Cu2Sc2SeSTe2 (space group C2), on the lattice of Cu2Ga2SeSTe2 | r2SCAN (remark: without LO-TO splitting) | highest optical phonon frequency at Γ 382 1/cm